Task: estimate the RPBE result for a (11-20)-oriented surface of Ba₅V₅O₁₄ (#164) (remark: on (11−20), C next to Ba and V, H to O).
Answer: energy of CH4's fragments side by side in RPBE 0.10 eV

Task: estimate the RPBE result for a (110)-oriented surface of Sc₄TiCo₅ (#123) (remark: on (110), next to Co and Sc).
Answer: energy of CH4's fragments side by side in RPBE -0.45 eV

Task: estimate the RPBE result for a (110)-oriented surface of MgTiPt₂ (#225) (remark: on (110), C next to Ti, H to Pt).
Answer: energy of CH4's fragments side by side in RPBE 0.59 eV

Task: estimate the RPBE result for a (103)-oriented surface of KCuSn₃ (#107) (remark: on the first side of (103), C next to Cu, H to Cu and Sn).
Answer: energy of CH4's fragments side by side in RPBE 1.37 eV

Q: What does RPBE give for a (310)-oriented surface of ordered Hf₀.₈Zr₀.₂C (#87) (remark: on (310), C next to Hf, H to C)?
A: The energy of CH4's fragments side by side in RPBE is 1.10 eV.